Computed values

| Formula | Space group | Functional | Static relative permittivity |
|---|---|---|---|
| Sc4S3O4 | Amm2 | DFT-r2SCAN | 27.4 |